Computed values

amorphous InGaZnO4 quenched at 3 K/ps, O atom (neighbours Zn at 2.14 Å (which has 4 O), In at 2.28 Å (6 O), In at 2.30 Å (6 O), In at 2.33 Å (6 O), In at 2.42 Å (6 O)), no defects, quench #4, broadening = 1 eV, energy calibrated to expt. ZnO peak by r²SCAN with a full core hole (remark: not checked against measurements; a learned potential made the glass) => peak photoabsorption cross section in the single-peaked O K-edge spectrum 1.46 Mb
amorphous phase of In-Ga-Zn-O with 5:1:3 cation stoichiometry, O atom (neighbours In at 2.10 Å (which has 5 O), In at 2.11 Å (6 O), In at 2.15 Å (6 O)), no defects, quench #1, broadening = 1 eV, energy calibrated to expt. ZnO peak by LAK with a full core hole on r²SCAN geometries (remark: not checked against measurements; a learned potential made the glass) => O K-edge XANES peak height (absolute cross section, peak 1 of 4) 0.91 Mb, O K-edge XAS intensity at the top of peak 2 of 4 (as a cross section) 0.78 Mb, photoabsorption cross-section σ at the 3rd of 4 O K-edge peaks 0.84 Mb, σ_abs at the 4th of 4 O K-edge maxima 0.40 Mb
amorphous phase of In-Ga-Zn-O with 2:1:1 cation stoichiometry, O atom (of a hydroxyl; neighbours Ga at 2.12 Å (which has 6 O), In at 2.18 Å (6 O), In at 2.33 Å (6 O); H at 0.978 Å; 0.98 Å from the defect) at interstitial H (charge +1; as a hydroxyl; nearest metals In at 2.6 Å, In at 2.8 Å, Ga at 2.8 Å, In at 2.9 Å and Ga at 3.1 Å), spectral broadening 1 eV, measured ZnO peak used as the energy calibration standard by r²SCAN with a full core hole (remark: not checked against measurements; a learned potential made the glass) => peak photoabsorption cross section in the single-peaked O K-edge spectrum 1.39 Mb
amorphous In-Ga-Zn oxide (In:Ga:Zn = 1:3:2), O atom (neighbours Ga at 1.91 Å (which has 5 O), Zn at 1.94 Å (4 O), In at 2.02 Å (5 O)), defect-free, quenched sample 1, 1 eV broadening, energy scale calibrated to ZnO's measured peak by LAK with a full core hole on r²SCAN geometries (remark: not checked against measurements; a learned potential made the glass) => O K-edge XANES peak height (absolute cross section, peak 1 of 2) 0.79 Mb, O K-edge XAS intensity at the top of peak 2 of 2 (as a cross section) 0.80 Mb
amorphous phase of In-Ga-Zn-O with 1:2:1 cation stoichiometry, O atom (neighbours Ga at 1.80 Å (which has 4 O), In at 2.05 Å (6 O), In at 2.26 Å (5 O)), no defects, quench #4, broadening = 1 eV, energy calibrated to expt. ZnO peak by LAK with a full core hole on r²SCAN geometries (remark: not checked against measurements; a learned potential made the glass) => O K-edge XANES peak height (absolute cross section, peak 1 of 2) 0.88 Mb, O K-edge XAS intensity at the top of peak 2 of 2 (as a cross section) 1.00 Mb
amorphous In-Zn mixed oxide with a molar In-to-Zn ratio of 1:3, O atom (neighbours Zn at 1.90 Å (which has 4 O), In at 2.12 Å (5 O), Zn at 2.17 Å (5 O), In at 2.18 Å (6 O)), no defects, quench #3, broadening = 1 eV, energy calibrated to expt. ZnO peak by LAK with a full core hole on r²SCAN geometries (remark: not checked against measurements; a learned potential made the glass) => O K-edge XANES peak height (absolute cross section, peak 1 of 3) 1.03 Mb, O K-edge XAS intensity at the top of peak 2 of 3 (as a cross section) 0.73 Mb, photoabsorption cross-section σ at the 3rd of 3 O K-edge peaks 0.42 Mb
amorphous phase of In-Ga-Zn-O with 2:1:2 cation stoichiometry, O atom (neighbours Zn at 1.97 Å (which has 4 O), In at 2.13 Å (6 O), Zn at 2.13 Å (4 O), In at 2.15 Å (5 O); 2.89 Å from the defect) at an O vacancy (charge +2; the missing O was bonded to 2 Ga and 1 Zn; nearest metals Zn at 2.1 Å, Ga at 2.3 Å, Ga at 2.8 Å, Zn at 3.1 Å and In at 3.1 Å), spectral broadening 1 eV, measured ZnO peak used as the energy calibration standard by LAK with a full core hole on r²SCAN geometries (remark: not checked against measurements; a learned potential made the glass) => O K-edge XANES peak height (absolute cross section, peak 1 of 2) 0.97 Mb, O K-edge XAS intensity at the top of peak 2 of 2 (as a cross section) 0.78 Mb
Ga2O3 with an amorphous structure, O atom (of a hydroxyl; neighbours Ga at 1.94 Å (which has 5 O), Ga at 1.97 Å (5 O); H at 0.968 Å; 0.97 Å from the defect) at interstitial H (charge +1; as a hydroxyl; nearest metals Ga at 2.4 Å, Ga at 2.5 Å, Ga at 3.0 Å, Ga at 3.3 Å and Ga at 3.4 Å), spectral broadening 1 eV, measured ZnO peak used as the energy calibration standard by LAK with a full core hole on r²SCAN geometries (remark: not checked against measurements; a learned potential made the glass) => peak photoabsorption cross section in the single-peaked O K-edge spectrum 1.46 Mb
amorphous In-Zn oxide (In:Zn = 1:1), O atom (neighbours Zn at 1.98 Å (which has 4 O), Zn at 2.00 Å (4 O), Zn at 2.06 Å (4 O), In at 2.17 Å (5 O); 2.73 Å from the defect) at an O vacancy (charge 0; the missing O was bonded to 3 In; nearest metals In at 1.8 Å, In at 1.9 Å, In at 2.7 Å, Zn at 3.0 Å and Zn at 3.3 Å), 1 eV broadening, energy scale calibrated to ZnO's measured peak by r²SCAN with a full core hole (remark: not checked against measurements; a learned potential made the glass) => O K-edge XANES peak height (absolute cross section, peak 1 of 5) 0.94 Mb, O K-edge XAS intensity at the top of peak 2 of 5 (as a cross section) 1.02 Mb, photoabsorption cross-section σ at the 3rd of 5 O K-edge peaks 0.70 Mb, σ_abs at the 4th of 5 O K-edge maxima 0.42 Mb, σ_abs at the 5th of 5 O K-edge maxima 0.43 Mb
amorphous In-Ga-Zn oxide (In:Ga:Zn = 3:1:1), mean spectrum of 8 random O atoms, defect-free, quenched sample 4, 1 eV broadening, energy scale calibrated to ZnO's measured peak by r²SCAN with a full core hole (remark: not checked against measurements; a learned potential made the glass) => O K-edge XANES peak height (absolute cross section, peak 1 of 2) 0.89 Mb, O K-edge XAS intensity at the top of peak 2 of 2 (as a cross section) 0.87 Mb
amorphous In-Ga mixed oxide with a molar In-to-Ga ratio of 3:1, O atom (neighbours Ga at 1.79 Å (which has 4 O), In at 2.08 Å (5 O), In at 2.12 Å (6 O)), no defects, quench #2, broadening = 1 eV, energy calibrated to expt. ZnO peak by r²SCAN with half a core hole (remark: not checked against measurements; a learned potential made the glass) => O K-edge XANES peak height (absolute cross section, peak 1 of 2) 1.07 Mb, O K-edge XAS intensity at the top of peak 2 of 2 (as a cross section) 0.95 Mb
amorphous In-Ga oxide (In:Ga = 1:1), O atom (neighbours In at 2.09 Å (which has 5 O), In at 2.09 Å (5 O), In at 2.15 Å (6 O); 2.42 Å from the defect) at an O vacancy (charge +2; the missing O was bonded to 3 In and 1 Ga; nearest metals Ga at 2.0 Å, In at 2.3 Å, In at 2.5 Å, In at 2.7 Å and In at 3.3 Å), 1 eV broadening, energy scale calibrated to ZnO's measured peak by r²SCAN with half a core hole (remark: not checked against measurements; a learned potential made the glass) => O K-edge XANES peak height (absolute cross section, peak 1 of 3) 0.88 Mb, O K-edge XAS intensity at the top of peak 2 of 3 (as a cross section) 0.98 Mb, photoabsorption cross-section σ at the 3rd of 3 O K-edge peaks 0.97 Mb
amorphous phase of In-Ga-Zn-O with 1:1:4 cation stoichiometry, O atom (neighbours Ga at 1.90 Å (which has 4 O), Zn at 2.02 Å (5 O), Zn at 2.07 Å (4 O), Zn at 2.10 Å (5 O); 3.96 Å from the defect) at an O vacancy (charge 0; the missing O was bonded to 1 In, 1 Ga and 1 Zn; nearest metals Ga at 1.4 Å, Zn at 1.5 Å, In at 2.8 Å, Ga at 3.3 Å and Zn at 3.5 Å), spectral broadening 1 eV, measured ZnO peak used as the energy calibration standard by LAK with a full core hole on r²SCAN geometries (remark: not checked against measurements; a learned potential made the glass) => O K-edge XANES peak height (absolute cross section, peak 1 of 3) 1.08 Mb, O K-edge XAS intensity at the top of peak 2 of 3 (as a cross section) 0.78 Mb, photoabsorption cross-section σ at the 3rd of 3 O K-edge peaks 0.51 Mb